MoO2F2* + Al* → MoO2F* + AlF* step on the (110) surface of Mo by r²SCAN+rVV10//rev-vdW-DF2 (remark: the same calculation in rev-vdW-DF2 missed its lab check) -> ETS − EIS, with the reactants adsorbed separately as the initial state 0.10 eV
the reaction CH2CH(O)CHCH* + O* → CH2CH(O)CHC* + OH* on Ir(111) by r²SCAN+rVV10//rev-vdW-DF2 (remark: the same calculation in rev-vdW-DF2 missed its lab check) -> ETS − EIS, with the reactants adsorbed separately as the initial state 1.29 eV
reaction Ru(EtCp)2* + H* → Ru(EtCp)* + EtCpH* on Ru(0001), EtCpH: 1-ethylcyclopentadiene by rev-vdW-DF2 (remark: this method missed its lab check; the path may rise further; only an estimate, as no saddle converged) -> ETS − EIS, with the reactants adsorbed separately as the initial state 1.51 eV
conversion of adsorbed TiF4 and adsorbed AlI2 into adsorbed AlFI2 and adsorbed TiF3 on Al-terminated Al3Ti(110) by optB88-vdW//rev-vdW-DF2 (remark: the same calculation in rev-vdW-DF2 missed its lab check) -> ETS − EIS, with the reactants adsorbed separately as the initial state 0.64 eV
the reaction Al(N(CH3)2)3* + RuF5* → Al(N(CH3)2)3F* + RuF4* on Al-terminated RuAl(100) by r²SCAN+rVV10//rev-vdW-DF2 (remark: the same calculation in rev-vdW-DF2 missed its lab check; the saddle has no imaginary mode on a rigid slab; further bonds break past the saddle) -> ETS − EIS, with the reactants adsorbed separately as the initial state 0.01 eV
CH2CHCHCH2* + O* → CH2CHCHCH* + OH* step on the (111) surface of Rh by optB88-vdW//rev-vdW-DF2 (remark: the same calculation in rev-vdW-DF2 missed its lab check) -> ETS − EIS, with the reactants adsorbed separately as the initial state 1.54 eV
reaction of Al(N(CH3)2)2* with TaCl5* to form Al(N(CH3)2)2Cl* and TaCl4* on Al-terminated Al3Ta(110) by r²SCAN+rVV10//rev-vdW-DF2 (remark: the same calculation in rev-vdW-DF2 missed its lab check; a lower minimum lies just before the saddle) -> ETS − EIS, with the reactants adsorbed separately as the initial state 0.06 eV
the reaction MoCl5* + H* → MoCl4* + HCl* on Si-terminated tetragonal MoSi2(112) by RPBE//rev-vdW-DF2 (remark: only an estimate, as no saddle converged) -> ETS − EIS, with the reactants adsorbed separately as the initial state 1.77 eV
reaction Ta(N(CH3)2)5* + H* → Ta(N(CH3)2)4* + HN(CH3)2* on Si-terminated TaSi2(10-12) by optB88-vdW//rev-vdW-DF2 (remark: the same calculation in rev-vdW-DF2 missed its lab check; the saddle is only one stage's, and another may be higher; DFT didn't follow the whole path) -> ETS − EIS, with the reactants adsorbed separately as the initial state 0.56 eV
reaction NH* + O* → OH* + N* on N/Ti-terminated TiN(100) by optB88-vdW//rev-vdW-DF2 (remark: the same calculation in rev-vdW-DF2 missed its lab check) -> ETS − EIS, with the reactants adsorbed separately as the initial state 1.38 eV